crystal & space group & system & theory & remark & result \\
\hline
monoclinic AlCo$_{2}$Cu$_{4}$ & C2/m & - & GGA-PBEsol & - & density of electronic states g(E) within roughly 0.2 eV on either side of the Fermi level 0.808 states/eV per atom; spin polarisation near the Fermi level -37.43 % \\
rhombohedral Co$_{3}$Zn & R$\bar{3}$m & - & GGA-PBEsol & - & density of electronic states g(E) within roughly 0.2 eV on either side of the Fermi level 1.033 states/eV per atom; average Fermi velocity 2.881 10⁵ m/s; spin polarisation near the Fermi level -60.29 %; max. atomic spin moment m$_{s}$ 1.583 μB; magnetocrystalline anisotropy energy (MAE, easy axis positive) 0.054 meV per atom; magnetocrystalline anisotropy energy per unit volume (positive values favor an easy axis) 0.797 MJ/m³ \\
cubic CoNbRuTi & F$\bar{4}$3m & - & HSE & not the ground state & density of electronic states g(E) within roughly 0.2 eV on either side of the Fermi level 0.275 states/eV per atom; spin polarisation near the Fermi level 11.75 %; max. atomic spin moment m$_{s}$ 1.830 μB \\
V2Al & Fmmm & - & HSE & - & density of electronic states g(E) within roughly 0.2 eV on either side of the Fermi level 0.483 states/eV per atom; average Fermi velocity 4.766 10⁵ m/s; G$_{H}$ 81.32 GPa; VRH Young's modulus 211.0 GPa; relative energy vs. the I4/mmm polymorph 46.15 meV per atom; ν$_{VRH}$ 0.297 \\
trigonal N$_{3}$Sc$_{2}$Ti & P$\bar{3}$m1 & using the Sc$_{2}$HfN$_{3}$ cell parameters & WC & - & density of electronic states g(E) within roughly 0.2 eV on either side of the Fermi level 0.260 states/eV per atom \\
anti-CdI2-type Ti2O & P-3m1 & +6.75% shear strain between [0001] and [1-100] & r²SCAN & - & density of electronic states g(E) within roughly 0.2 eV on either side of the Fermi level 0.342 states/eV per atom; average Fermi velocity 4.110 10⁵ m/s; strain energy E$_{s}$ 19.35 meV per atom; shear stress τ 7.186 GPa \\
LuCoGa5 & P4/mmm & - & optB88-vdW & - & density of electronic states g(E) within roughly 0.2 eV on either side of the Fermi level 0.290 states/eV per atom \\
hexagonal BaCo$_{2}$Si & P6$_{3}$/mmc & (0001) in-plane biaxial strain of -3.6% & r²SCAN & - & density of electronic states g(E) within roughly 0.2 eV on either side of the Fermi level 0.432 states/eV per atom; spin polarisation near the Fermi level 15.31 %; max. atomic spin moment m$_{s}$ 1.613 μB \\
tetragonal HfMgSb$_{2}$Ti$_{2}$ & I4mm & using the HfMgTi$_{2}$Bi$_{2}$ cell parameters & revTPSS & doubtful: the average over energy may be far from the value at the Fermi level itself, and can even change the other way & density of electronic states g(E) within roughly 0.2 eV on either side of the Fermi level 0.848 states/eV per atom \\
cubic EuPo & Fm$\bar{3}$m & - & r²SCAN & - & density of electronic states g(E) within roughly 0.2 eV on either side of the Fermi level 1.446 states/eV per atom; average Fermi velocity 0.476 10⁵ m/s; spin polarisation near the Fermi level 99.94 %; max. atomic spin moment m$_{s}$ 6.587 μB \\
orthorhombic Pb$_{4}$Sc$_{2}$Y & Immm & - & HSE & - & density of electronic states g(E) within roughly 0.2 eV on either side of the Fermi level 0.431 states/eV per atom \\
tetragonal Mn$_{3}$NiSi$_{4}$Y$_{2}$ & P$\bar{4}$m2 & - & LDA & - & density of electronic states g(E) within roughly 0.2 eV on either side of the Fermi level 0.642 states/eV per atom; max. atomic spin moment m$_{s}$ 1.871 μB \\
tetragonal Sb$_{4}$Sc$_{5}$Se & I4/m & - & M11-L & - & density of electronic states g(E) within roughly 0.2 eV on either side of the Fermi level 0.346 states/eV per atom \\
Cu3Al5 & C2/m & at 16 GPa & GGA-PBEsol & - & density of electronic states g(E) within roughly 0.2 eV on either side of the Fermi level 0.313 states/eV per atom \\
NiRh3Co4 & P4mm & -2.25% uniaxial strain along [110], other dimensions held & GAM & - & density of electronic states g(E) within roughly 0.2 eV on either side of the Fermi level 1.229 states/eV per atom; spin polarisation near the Fermi level -38.90 %; max. atomic spin moment m$_{s}$ 1.893 μB \\
trigonal Al$_{2}$AsGa$_{2}$N$_{3}$ & P3m1 & - & PBEsol+D3(BJ) & - & density of electronic states g(E) within roughly 0.2 eV on either side of the Fermi level 0.117 states/eV per atom \\